Q: What does PBEsol + Boltzmann transport with a constant mean free path give for RuTaSi [Ima2] (r2SCAN cell and atomic positions, with b > a > c) (remark: not checked against measurements)?
A: The transverse orbital magnetoresistance Δρ/ρ at Bλ = 100 T nm (averaged over three axes) is 3.0 %, the transverse orbital magnetoresistance Δρ/ρ at Bλ = 1000 T nm (averaged over three axes) is 100 %, the three-axis-averaged longitudinal orbital magnetoresistance at Bλ = 100 T·nm is 0.94 % and the three-axis-averaged longitudinal orbital magnetoresistance at Bλ = 1000 T·nm is 19 %.

Q: What does dielectric-dependent range-separated hybrid r2SCAN give for Se on Mo's site in free-standing monolayer MoSSe (Janus 2H) (remark: such values missed their lab check)?
A: The (1-/2-) double acceptor level above the valence band is 2.75 eV, the (1-/2-) double acceptor level below the conduction band is -0.16 eV and the charge-state transition energy E(-1/-2) on the absolute vacuum scale is -3.58 eV.

Task: estimate the r2SCAN+rVV10//rev-vdW-DF2 result for the surface reaction SiH3Cl* → SiH2Cl* + H* on the Si-terminated PtSi(011) surface (axes b < a < c) (remark: the same calculation in rev-vdW-DF2 missed its lab check).
Answer: Ea from the adsorbed reactant 0.29 eV and ETS − E(gas-phase reactant) -0.06 eV

Q: What does ωB97M-V/SMD//B3LYP-D4 give for the second transition state in the aqueous oxidation of the Ga-P bond of GaCl2(H2O)-PH2 (a cluster model of GaP) by H2O2 (3 further explicit waters, etchant at 1 mol/L, multistep oxidation; at this point: H transfer)?
A: The Wiberg bond order between the central Ga and the leaving P is 0.72, the central Ga atomic charge (IAO) is 0.83 e and the partial charge on the leaving phosphorus from intrinsic atomic orbital analysis is 0.89 e.

Task: estimate the r2SCAN+rVV10//rev-vdW-DF2 result for the reaction Ru(acac)3* → Ru(CH3C(O)CC(CH3)O)(acac)2* + H* on Al-terminated RuAl(100) (acac: acetylacetonate) (remark: this method puts whole depositions too far uphill; close to its periodic image, so may depend on the cell's size).
Answer: ΔrE for separately adsorbed species -2.31 eV

Task: estimate the HSE06 on r2SCAN geometries result for an O atom (bonded to 1 In, 2 Ga and 1 Zn; 2.93 Å from the defect) at an O vacancy (charge 0; the missing O was bonded to 1 In, 1 Ga and 1 Zn; nearest metals Zn at 1.7 Å, Ga at 1.7 Å, In at 2.5 Å, Ga at 2.6 Å and In at 2.9 Å) in amorphous InGaZnO4 (remark: such values missed their lab check; a learned potential made the glass; includes a lasting rearrangement of the glass; the sign means little, as η is near 1).
Answer: NQCC C_Q for ¹⁷O -2.16 MHz

Q: What does ωB97M-V/SMD//B3LYP-D4 with no outer waters and a literature proton hydration energy give for Sn(OH)4(H2O)2(aq) + H⁺ + NO3⁻ = Sn(NO3)(OH)3(H2O)2(aq) + H2O (ligand, in any protonation state: nitrate) (remark: not checked against measurements, and ωB97M-V/SMD's mean absolute error on binding constants is 8.1 log units)?
A: The log K at 25 °C is -0.4 and the standard reaction free energy ΔG° at 25 °C is 2.1 kJ/mol.

Q: What does r²SCAN give for an O atom (neighbours Ga at 1.86 Å (which has 3 O), Ga at 2.01 Å (5 O), In at 2.14 Å (6 O), Zn at 2.21 Å (5 O); 3.04 Å from the defect) at an O vacancy (charge +1; the missing O was bonded to 1 In, 2 Ga and 1 Zn; nearest metals Ga at 1.8 Å, In at 2.4 Å, Ga at 2.4 Å, Zn at 2.4 Å and Ga at 3.5 Å) in amorphous mixed oxide of indium, gallium and zinc in the atomic proportions 1:2:1 (remark: a learned potential made the glass; this form is never the stable one in HSE06)?
A: The s-orbital spin population in the atom's PAW sphere is 0.005 electrons and the p contribution to the atom's net spin in its projector augmented-wave (PAW) sphere is 0.055 electrons.

Task: estimate the B2GP-PLYP-D3(BJ)//ωB97X-D3(BJ) result for dissociative electron ionisation of an isolated HfCl3(NSi2H6) molecule into HfCl3⁺, neutral NSi2H6 and 2 outgoing electrons (remark: not checked against measurements).
Answer: thermodynamic energy threshold E_thr at 0 K 12.99 eV

Q: What does r²SCAN give for an O atom (neighbours Zn at 1.86 Å (which has 3 O), Zn at 1.89 Å (3 O), Zn at 1.94 Å (5 O); 2.99 Å from the defect) at interstitial H (charge -1; as H on metal; nearest metals Zn at 1.6 Å, Zn at 1.9 Å, Zn at 2.4 Å, Zn at 2.4 Å and Zn at 2.9 Å) in amorphous indium zinc oxide with an atomic In:Zn ratio of 1:5 (remark: not checked against measurements; a learned potential made the glass; usually not the lowest form at this charge; without the cell's charged background, about 0.2 eV higher per unit of positive charge; with the core hole its sign may differ)?
A: The ΔEB(O 1s, initial state) with respect to the pristine-film O average is -0.46 eV and the initial-state O 1s core-level binding energy shift relative to the same atom in the defect-free structure is -0.56 eV.

Q: What does DD-PBE0 give for interstitial oxygen in amorphous indium gallium oxide (In:Ga = 1:1) (at a site where it rests at charge 0 as a peroxide ion, with O bonded to Ga at 1.97 Å, In at 2.23 Å, In at 2.53 Å, and O bonded to Ga at 1.85 Å, In at 2.34 Å) (remark: a learned potential made the glass; not checked against measurements, and a related check on crystals missed; a single hole may be bound too weakly; one site in one model)?
A: The (0/1-) acceptor level below the conduction band is 0.76 eV, the (1-/2-) double acceptor level below the conduction band is 2.16 eV, the acceptor ionization energy (0/1-) is 2.76 eV and the (1-/2-) double acceptor level above the valence band is 1.36 eV.

Task: estimate the harmonic transition-state theory on rev-vdW-DF2 result for the reaction Ta((CH3)3CN)(N(CH3)2)2(NH3)* → Ta((CH3)3CN)(N(CH3)2)(NH3)* + N(CH3)2* on N-terminated ε-TaN(10-11) (remark: this method missed its lab check on barriers; the barrier may be too low, as DFT didn't follow the whole path).
Answer: 200 °C forward rate constant, log10(k/s⁻¹) 7.5, 300 °C forward rate constant, log10(k/s⁻¹) 8.6, 400 °C forward rate constant, log10(k/s⁻¹) 9.4 and 300 °C reverse rate constant per site at unit coverages, log10(k/s⁻¹) -2.0

Task: estimate the transition-state theory on r2SCAN+rVV10 result for the reaction O-H* + Hf(NMe2)4 → O-Hf(NMe2)3* + HNMe2 (Hf(NMe2)4 = tetrakis(dimethylamido)hafnium) at a full inhibitor layer of aniline (bound by aniline + OH* → C6H6N* + H2O; 2.7 per nm²) on amorphous MoO3 with 4.1 × 10¹⁴ OH/cm² (model of Mo native oxide) (1.46 nm² supercell, gas pressure 10 Pa) (remark: not checked against measurements; a structure isn't fully relaxed; from a constrained structure, not a true saddle; its electronic state is in doubt; one patch of a glass that a learned potential made; with estimated vibrations).
Answer: Arrhenius activation energy referenced to the adsorbed state at 250 °C 1.18 eV, log10 of the prefactor of the reaction from the adsorbed state in s⁻¹ at 250 °C 13.1, log10 of the first-order rate constant for reaction of the adsorbed species, in s⁻¹, at 250 °C 1.7, log10 of the rate constant of the reverse reaction in s⁻¹ at 250 °C -6.0 and log10 of the reactive sticking probability at 250 °C -1.4

Q: What does ωB97M-V//ωB97X-D3(BJ) give for dissociative electron ionisation of an isolated Rh(CO)3(NO) molecule into Rh(CO)3⁺, neutral NO and 2 outgoing electrons (remark: not checked against measurements; far from the other functionals)?
A: The thermodynamic energy threshold E_thr at 0 K is 8.40 eV.

Task: estimate the harmonic transition-state theory on r2SCAN+rVV10//rev-vdW-DF2 result for the dissociation of adsorbed SiBr2I2 into adsorbed SiBrI2 and adsorbed Br on the Si-terminated (021) surface of C49-TiSi2 (indexed with a < c < b) (remark: the same calculation in rev-vdW-DF2 missed its lab check on barriers; the surface itself rearranges; an adsorbate has partly split; the path may rise further; only an estimate, as no saddle converged).
Answer: 300 °C reverse rate constant per site at unit coverages, log10(k/s⁻¹) -3.0

Q: What does PW6B95-D3(BJ)//ωB97X-D3(BJ) give for PtCl2(CO)2 + HCOOH → Pt(HCOO)Cl(CO)2 + HCl (gas-phase protonolysis) (remark: the same calculation in ωB97M-V missed its lab check on transition metals' reaction enthalpies)?
A: The ΔH of reaction at 298 K is 32.8 kJ/mol.

Task: estimate the HSE06 result for the B–vacancy pair in diamond cubic silicon [Fd-3m] (charge 0, spin 1/2, about Cs symmetry, nucleus: Si with 4 Si at 2.34 to 2.38 Å, 5.94 Å from the atom with the most spin, mean of 2 alike) (remark: the isotropic part lacks core polarization).
Answer: isotropic ²⁹Si hyperfine parameter A_iso -19.0 MHz and anisotropic HF interaction constant b for ²⁹Si (defined by A∥ = a + 2b) -3.33 MHz

Task: estimate the HSE06 ΔSCF on r2SCAN geometries result for an In atom (neighbours O at 2.12, 2.13, 2.18, 2.22 and 2.28 Å; H at 1.95 Å; nearest metal Ga at 2.95 Å; 1.95 Å from the defect) at an O vacancy holding two H (charge 0; as two H on metals; the missing O was bonded to 4 In; nearest metals In at 2.1 Å, In at 2.2 Å, In at 2.6 Å, In at 2.6 Å and In at 3.5 Å) in amorphous indium gallium oxide with an atomic In:Ga ratio of 2:1 (remark: not checked against measurements; a learned potential made the glass).
Answer: indium 3d core-level binding energy minus its mean value in the film without defects 0.18 eV

Task: estimate the r2SCAN+rVV10 result for Al0.67Sc0.33N (wurtzite), Ca content 2.08% and Hf content 2.08% of cation sites (σ = 0, monodomain, single SQS configuration, Al30Sc16HfCaN48) (remark: not checked against measurements).
Answer: second-order elastic constant C11 301 GPa, second-order elastic constant C12 150 GPa, second-order elastic constant C13 134 GPa, second-order elastic constant C33 198 GPa and second-order elastic constant C44 101 GPa

Q: What does ωB97X-D3(BJ) give for gaseous CF3CH2I (name: 1,1,1-trifluoro-2-iodoethane)?
A: The Hirshfeld charge q(F) per atom is -0.08 e, the net Hirshfeld charge on the carbon atom carrying no hydrogen atoms is 0.20 e, the total Hirshfeld charge of the CH2 moiety is 0.02 e and the q_Hirshfeld(I) is 0.03 e.

Q: What does TASK give for interstitial H near the interface of SiO2 on Si0.75Ge0.25(001) strained to Si (8.3 Å from interface 1 on the Si0.75Ge0.25 side, q = +1: bonded to 1 Ge and 1 Si, q = -1: bonded to 1 Si) (remark: one site in one model; shallow levels aren't counted)?
A: The lowest-energy charge state with the Fermi level at the Si0.75Ge0.25 valence band edge is 1 e and the stable charge q at the Si0.75Ge0.25 conduction-band edge Fermi level position is -1 e.

Q: What does r2SCAN-D4//PBE0-D3(BJ) give for the gas-phase reaction Sb(iBu)Cl2 → SbCl2 + iBu?
A: The BDE at 298 K is 217.1 kJ/mol.

Task: estimate the r²SCAN result for F-doped amorphous Ga-Zn-O (one F_O, Ga:Zn = 2:1) (charge -1, as a fluoride ion, with two electrons trapped near it, with F bonded to Zn at 1.98 Å, Ga at 2.06 Å, Ga at 2.12 Å) (remark: a learned potential made the glass; the ion has left its site, so it's more like an interstitial near a neutral vacancy).
Answer: highest harmonic wavenumber of the defect with the host atoms frozen 450 cm-1 and Bader effective charge of that F -0.80 e

Q: What does r2SCAN+rVV10//rev-vdW-DF2 give for the reaction Ti(HF)NF2* → TiNF2* + HF* on N/Ti-terminated TiN(100) (remark: the same calculation in rev-vdW-DF2 missed its lab check; a bond is so stretched that an adsorbate may be little more than its pieces; freeing the products takes more than this barrier; a reactant or product has no intact minimum)?
A: The Ea from the adsorbed reactant is 0.26 eV.

Task: estimate the rev-vdW-DF2 result for the band of the O-H stretch of hydrogen-bonded OH bonded to Si (2 modes per cell) at the reacting site before the step Hf-O-H* + HfCl4 → Hf-O-HfCl3* + HCl (earlier: HfCl4 binds at O-H and loses Cl as HCl, then H2O replaces the grafted group's Cl with OH, releasing HCl (three times)) on α-cristobalite SiO2(101) with 4.9 single silanols per nm² (1.6 nm² cell) (remark: such values missed their lab check in r2SCAN+rVV10).
Answer: intensity-weighted harmonic frequency ΣI_iω_i/ΣI_i 3206 cm-1

Task: estimate the B2GP-PLYP-D3(BJ)//ωB97X-D3(BJ) result for the gas-phase dissociative ionization e⁻ + GaMeI2 → GaMeI⁺ + I + 2 e⁻ (remark: not checked against measurements).
Answer: thermodynamic energy threshold E_thr at 0 K 9.76 eV

Q: What does ωB97M(2)//PBE0-D3(BJ) give for the gas-phase reaction VH4 → VH3 + H (remark: not checked against measurements)?
A: The BDE at 298 K is 171.9 kJ/mol.

Q: What does scalar-relativistic r2SCAN give for a free pair of neutral magnesium and platinum atoms (lowest-lying state found, unrestricted orbitals)?
A: The ⟨S**2⟩ at r = 0.6 Å is 2.05, the ⟨S**2⟩ at r = 0.7 Å is 2.02, the ⟨S**2⟩ at r = 0.8 Å is 2.03, the ⟨S**2⟩ at r = 0.9 Å is 2.01, the ⟨S**2⟩ at r = 1 Å is 2.01 and the ⟨S**2⟩ at r = 1.1 Å is 2.01.

Q: What does r2SCAN-D4//PBE0-D3(BJ) give for the gas-phase reaction Zr(NEtMe)4 → Zr(NEtMe)3 + NEtMe (remark: not checked against measurements)?
A: The BDE at 298 K is 342.8 kJ/mol.

Q: What does B2GP-PLYP-D3(BJ)//ωB97X-D3(BJ) give for the polar dissociation of an isolated TeO(OH) molecule to TeO⁺ and OH⁻ by electron impact (remark: not checked against measurements)?
A: The thermodynamic energy threshold E_thr at 0 K is 10.06 eV.

Q: What does r²SCAN give for an In atom (bonded to 5 O; 3.16 Å from the defect) at interstitial H (charge -1; as a hydroxyl; nearest metals Zn at 2.6 Å, In at 2.6 Å, Zn at 3.0 Å, In at 3.0 Å and In at 3.2 Å) in amorphous mixed oxide of indium, gallium and zinc in the atomic proportions 5:1:3 (remark: not checked against measurements; a learned potential made the glass; it may ionize in a larger cell; metals trap two of the electrons, and in HSE06 such forms are almost never as stable as charge +1; includes a lasting rearrangement of the glass; without the cell's charged background, about 0.2 eV higher per unit of positive charge; with the core hole its sign may differ)?
A: The ΔEB(In 1s, initial state) with respect to the pristine-film In average is -0.33 eV and the initial-state In 1s core-level binding energy shift relative to the same atom in the defect-free structure is 0.04 eV.

Task: estimate the ωB97M-V/C-PCM//B3LYP-D4 result for the aqueous cleavage of the Si-N bond of Si(NHSiH3)2F-NHSiH3 (a cluster model of silicon nitride) by water (helped by F⁻) (3 further explicit waters, etchant at 1 mol/L, associative path) (remark: this method missed its lab check; in ωB97M-V/SMD it lies below a neighboring minimum, so is no barrier from that side).
Answer: Gibbs energy ΔG of the Si–N bond-breaking transition state TS3 at 25 °C referenced to infinitely separated reactants 22.0 kJ/mol